DFT results

Within LAK on r2SCAN geometries, an O atom (bonded to 1 Ga and 3 Zn at 1.87 to 2.14 Å) in amorphous indium gallium zinc oxide with an atomic ratio of In:Ga:Zn = 1:3:6 (quenched structure 2, no defects) (remark: such values missed their lab check; a learned potential made the glass) is found to have a ¹⁷O quadrupole coupling constant (C_Q) of 2.12 MHz.

(1-ethyl-1,4-cyclohexadiene)(ethylbenzene)ruthenium adsorbed on a full inhibitor layer of butanal (bound by butanal → C4H8O*; 0.9 per nm²) on amorphous Si3N4 with 4.3 NH2 and 4.3 NH per nm² (1.16 nm² cell) was studied in optB88-vdW//r2SCAN+rVV10 (remark: not checked against measurements; one patch of a glass that a learned potential made; the slab has a lower form), where its molecular adsorption energy (negative if bound) equals -1.30 eV.

Within scalar-relativistic ωB97M-V, a free pair of neutral boron and lanthanum atoms (lowest-energy state found, zero impact parameter, as a function of c.m. collision energy) (remark: not checked against measurements) is found to have a minimum approach distance at an energy of 1 eV of 1.598 Å, a minimum approach distance at an energy of 3 eV of 1.508 Å, a minimum approach distance at an energy of 10 eV of 1.330 Å, a minimum approach distance at an energy of 30 eV of 1.124 Å, a minimum approach distance at an energy of 100 eV of 0.865 Å and a minimum approach distance at an energy of 300 eV of 0.627 Å.

Within rev-vdW-DF2, the reaction CH3CCHC(CH2)O* → CH3CCHC(CH)O* + H* on Mo(321) (remark: not checked against measurements) is found to have a reaction energy relative to isolated adsorbed species, without coadsorbate interactions of -0.41 eV.

Within transition-state theory on optB88-vdW//r2SCAN+rVV10, the reaction HfCp(NMe2)3 → C11H22HfN3* + H* (by C-H scission; HfCp(NMe2)3 = (cyclopentadienyl)tris(dimethylamido)hafnium) at a full inhibitor layer of benzaldehyde (bound by benzaldehyde → C7H5O* + ½ H2; 2.0 per nm²), less one molecule per cell, on clean W(110) surface (A = 1.48 nm², P = 10 Pa) (remark: not checked against measurements; an unconfirmed saddle; with estimated vibrations) is found to have a log10 of the net rate per site in s⁻¹ at 150 °C, ignoring competing reactions of 4.1, a log10 of the net rate per site in s⁻¹ at 250 °C, ignoring competing reactions of 4.1 and a log10 of the net rate per site in s⁻¹ at 350 °C, ignoring competing reactions of 4.0.

Within r2SCAN+rVV10, polar orthorhombic (Pca2_1) Hf<sub>0.5</sub>Zr<sub>0.5</sub>O<sub>2</sub>, La on 3.12% of cation sites, Al on 3.12% of cation sites, compensating O vacancies on 1.56% of O sites (zero pressure, single Hf<sub>15</sub>Zr<sub>15</sub>LaAlO<sub>63</sub> SQS realization, uniform (no nucleation or domain walls) switching through the tetragonal phase) (remark: the tetragonal structure is distorted) is found to have a mean anion displacement relative to the cations of 0.516 Å and a path-averaged Z* per anion of -1.96 e.

Within optB88-vdW//rev-vdW-DF2, the reaction Ni(CH3C(O)CHC(CH2)O)(acac)* → Ni(acac)* + CH3C(O)CHC(CH2)O* on Si-terminated NiSi2(111) (acac: acetylacetonate) (remark: the same calculation in rev-vdW-DF2 missed its lab check; the barrier may be too low, as DFT didn't follow the whole path; the barrier may be far too high, as the path may not begin at the reactant's lowest pose) is found to have an activation energy from the adsorbed reactant of 0.74 eV.

Within DD-RSH-CAM, Ag on Ge's site in zinc-blende GeSi [F-43m] is found to have a r<sub>min</sub>(Ag–Si), charge state q = +1 of 2.41 Å, a displacement of Ag from the lattice site in charge state +1 of 0.16 Å, a r<sub>min</sub>(Ag–Si), charge state q = 0 of 2.40 Å, a displacement of Ag from the lattice site in charge state 0 of 0.07 Å, a r<sub>min</sub>(Ag–Si), charge state q = -1 of 2.37 Å and a displacement of Ag from the lattice site in charge state -1 of 0.04 Å.

polar orthorhombic (Pca21) ZrO2 with Ga on 3.12% of the cation sites and Nb on 3.12% of the cation sites (stress-free, one quasi-random Zr30GaNbO64 cell, single domain, axis 1 the long one and 3 along the polarization as counted from fluorite) was studied in r²SCAN (remark: not checked against measurements), where its elastic stiffness C<sub>44</sub> equals 81 GPa, its elastic stiffness C<sub>55</sub> equals 76 GPa and its elastic stiffness C<sub>66</sub> equals 112 GPa.

Within r²SCAN, the P-S pair (P on Cu's site and S on Cu's site) in Cu [Fm-3m] (108-site supercell, 3.69 Å apart, on lattice sites 3.57 Å apart, sharing 4 host neighbours) is found to have a closest S-Cu contact of 2.50 Å and an off-center displacement of S of 0.10 Å.

a 5-layer stack of WSe2 in AbA BcB CbC BcB AbA stacking (registry given bottom first, anions in caps) was studied in r2SCAN+rVV10, where its lattice parameter fixed to that of the isolated monolayer equals 3.303 Å.

An O atom (bonded to 1 In and 2 Zn; 3.82 Å from the defect) at an O vacancy holding two H (charge +2; as one H on metal and a hydroxyl; the missing O was bonded to 4 In; nearest metals In at 1.9 Å, In at 2.2 Å, In at 2.3 Å, In at 2.3 Å and Zn at 3.5 Å) in amorphous In-Zn-O with In:Zn = 1:1 was studied in LAK on r2SCAN geometries (remark: such values missed their lab check; a learned potential made the glass), where its ¹⁷O quadrupole coupling constant (C_Q) equals 2.75 MHz.

Within r2SCAN+rVV10, tetragonal (P42/nmc) Hf0.5Zr0.5O2 with Eu on 6.25% of the cation sites and compensating vacancies on 1.56% of the O sites (stress-free, one quasi-random Hf15Zr15Eu2O63 cell) (remark: not checked against measurements) is found to have an ε<sub>∞</sub> (mean) of 4.87.

the gas-phase electron-impact dissociative ionization e + TaF<sub>5</sub>(NH<sub>3</sub>) → TaF<sub>5</sub>⁺ + NH<sub>3</sub> + 2e was studied in r2SCAN-D4//ωB97X-D3(BJ) (remark: not checked against measurements), where its thermochemical onset at 0 K equals 14.61 eV.

Within rev-vdW-DF2 on r2SCAN+rVV10 geometries, the reaction Si-N + HCl → Si-Cl + H-N of one molecule with one Si-N bond in non-crystalline SiCN hydrogenated to 39 at.% H (cell formula Si<sub>36</sub>N<sub>22</sub>C<sub>28</sub>H<sub>54</sub>) (at one 1.77 Å bond picked for a low transition state, with the attacked Si bonded to 1 H, 1 N and 2 C, and the leaving N to 1 H and 2 Si at angles of 114° and 121° to the bond) (remark: the same calculation in r2SCAN+rVV10 missed its lab check on reaction energies; the glass is a bond-switching model) is found to have a reaction energy ΔE referenced to the isolated molecule and the bare glass, negative if favorable of -1.50 eV.

Within r2SCAN ΔSCF, a Ga atom (with a share of the trapped electrons; neighbours O at 1.85 and 1.86 Å; nearest metal In at 2.90 Å; 2.86 Å from the defect) at an O vacancy holding one H (charge -1; as H on metal; the missing O was bonded to 3 In; nearest metals In at 2.1 Å, In at 2.2 Å, In at 2.4 Å, Ga at 2.9 Å and In at 3.5 Å) in amorphous In-Ga-Zn oxide (In:Ga:Zn = 10:1:1) (remark: not checked against measurements; a learned potential made the glass; it may ionize in a larger cell; metals trap two of the electrons, and in HSE06 such forms are almost never as stable as charge +1; includes a lasting rearrangement of the glass; without the cell's charged background, about 0.2 eV higher per unit of positive charge) is found to have a ΔE<sub>B</sub>(Ga 2p) with respect to the pristine-film Ga average of -0.41 eV.